We ran r²SCAN+SOC on Ni2AuIn2 in P3m1 and found that its cell volume per atom is 17 Å3/atom.
When Co2Ni3Si10 in Immm (+2.4% biaxial strain in the (001) plane, other dimensions held) is calculated with DFT-r2SCAN, the calculated bandgap is 0.0 eV.
We ran DFT-HSE06 on Sc5Ru4In in P4/mmm and found that its heat of formation is -0.7 eV/atom.
We ran DFT-r2SCAN on TiW2Mo4Al in R3m (-1% strain applied along the [0001] axis) and found that its average DOS within approximately ±0.4 eV of the Fermi level is 0.789 states/eV per atom, its strain-induced change in total energy is 1.437 meV per atom and its longitudinal stress in uniaxial tension (+) or compression (−) is -2.796 GPa.
When FeS in P6_3/mmc (lattice parameters set to VS values) is calculated with DFT (LDA), the average DOS within approximately ±0.2 eV of the Fermi level is 1.390 states/eV per atom, the Fermi velocity averaged over the Fermi surface is 2.100 10⁵ m/s, the spin polarisation near the Fermi level is -49.11 % and the maximum local spin moment is 1.672 μ_B. Experiment gives unstrained FeS (NiAs type, P63/mmc) an ordered moment of 4 μB (for Fe).
When Ti4NbN5 in I4/mmm is calculated with MACE-MPA-0 (machine-learned potential), the cell volume per atom is 10 Å3/atom.
We ran PET-OMat-S (machine-learned potential) on MnCo2In in Fm-3m (lattice parameters set to MnCo2Al values) and found that its polycrystalline longitudinal sound velocity is 6.949 km/s, its transverse sound velocity v_t of the polycrystalline aggregate is 3.293 km/s and its elastic-constant Debye temperature T_D is 488.9 K.
When WMo2S4Te2 in P3m1 is calculated with rev-vdW-DF2, the heat of formation is -0.7 eV/atom.
When C20H16Br2 in P-1 (-1.6% isotropic strain within the (001) plane) is calculated with r²SCAN+rVV10, the CBM effective mass is 1.40 m0.
We ran SevenNet-0 (machine-learned potential) on Mn3B4 in Immm (-1% biaxial strain in the (010) plane) and found that its strain-induced change in total energy is 1.632 meV per atom and its mean biaxial stress (tension positive) is -3.265 GPa.
We ran PET-OMat-S (machine-learned potential) on Ti3Fe4Ga in P4/mmm and found that its G_VRH is 94.68 GPa, its E_Hill is 240.1 GPa, its elastic stiffness c11 is 320.5 GPa, its elastic stiffness c12 is 98.55 GPa, its elastic stiffness c13 is 94.15 GPa and its elastic stiffness c33 is 339.0 GPa.
We ran r²SCAN+rVV10 on PbSnSe2 in Amm2 (-1% uniaxial strain along [010]) and found that its strain-induced change in total energy is 0.527 meV per atom and its longitudinal stress in uniaxial tension (+) or compression (−) is -0.600 GPa.
We ran PET-OMat-S+D3(BJ) (machine-learned potential) on TeAsI in C2/m and found that its G_VRH is 5.93 GPa, its E_Hill is 16.21 GPa and its Hill-averaged Poisson ratio is 0.367.
We ran mBEEF on Pd3TiTeSe7 in Cm (on the lattice of Pt3TiTeSe7) and found that its average DOS within approximately ±0.4 eV of the Fermi level is 0.297 states/eV per atom.
We ran DFT-r2SCAN on Hf2ZrTiO8 in Pm (+3% strain applied along the [001] axis) and found that its harmonic mean of the directional hole effective masses is 3.000 m0.
We ran DFT-r2SCAN on K3NaNb4O12 in Im-3m (-3.6% equibiaxial strain in (111), other strain components zero) (remark: doubtful) and found that its harmonic mean of the directional hole effective masses is 1.426 m0.
We ran MACE-MPA-0 (machine-learned potential) on Pb2TiTaO6 in P4/mmm and found that its G_VRH is 70.27 GPa, its E_Hill is 183.6 GPa, its elastic stiffness c11 is 278.3 GPa, its elastic stiffness c12 is 112.8 GPa, its elastic stiffness c13 is 104.7 GPa and its elastic stiffness c33 is 228.7 GPa.
We ran DFT-HSE06 on orthorhombic perovskite CaVO3 and found that its average DOS within approximately ±0.4 eV of the Fermi level is 0.289 states/eV per atom.
When YInPbCl6 in P312 is calculated with SevenNet-0 (machine-learned potential), the cell volume per atom is 35 Å3/atom.
We ran vdW-DF-cx on Ca3HfGeO7 in I4mm and found that its harmonic mean of the directional hole effective masses is 1.323 m0.
When CuAgSiSSe2 in P2_1 is calculated with SG4, the energy at which optical absorption first reaches 10 per micrometre is 1.811 eV, the reflectance at 589 nm is 34.10 %, the index of refraction n for 589 nm light is 3.477, the extinction coefficient k at 589 nm is 1.030, the index of refraction n for 193 nm light is 2.164 and the extinction coefficient k at 193 nm is 1.720.
We ran r²SCAN+D3(BJ) on ordered Al0.5Ga0.5Te in P4/nmm (remark: doubtful: the k-mesh, or the interpolation on it, may be too coarse) and found that its average DOS within approximately ±0.2 eV of the Fermi level is 0.408 states/eV per atom.
We ran PBE0 on Pb3CdTe4 in P-43m and found that its calculated smallest direct gap is 1.953 eV.
When ordered Fe2Si1.5Ge1.5 in C222 is calculated with TASK, the calculated smallest direct gap is 0.361 eV.
We ran DFT-r2SCAN on CsPdBr3 in P6_3/mmc (lattice parameters set to CsNiBr3 values) and found that its average DOS within approximately ±0.2 eV of the Fermi level is 0.971 states/eV per atom.
When Mn4NiAl5 in P4/mmm is calculated with PET-OMat-S (machine-learned potential), the cell volume per atom is 13 Å3/atom.
We ran DFT-PBEsol on Hf6NiAs2 in P-62m and found that its cell volume per atom is 18 Å3/atom.
When α-TiCl3 in R-3 (on the lattice of VCl3) is calculated with rev-vdW-DF2, the average DOS within approximately ±0.2 eV of the Fermi level is 0.672 states/eV per atom, the spin polarisation near the Fermi level is 99.85 % and the maximum local spin moment is 0.832 μ_B.
When WCrSi3C5 in P3m1 is calculated with DFT-PBEsol, the cell volume per atom is 11 Å3/atom.
We ran DFT-PBEsol on In4Ga2P3As3 in P-4m2 (remark: without LO-TO splitting) and found that its highest Γ-point phonon frequency is 331 1/cm.
We ran DFT-PBEsol on Ti3Ni4 in I4/mmm and found that its elastic stiffness c33 is 274.2 GPa, its elastic stiffness c44 is 78.37 GPa and its Hill-averaged Poisson ratio is 0.404.
When RbNaZnTe2 in C2/c is calculated with DFT-PBEsol, the cell volume per atom is 35 Å3/atom.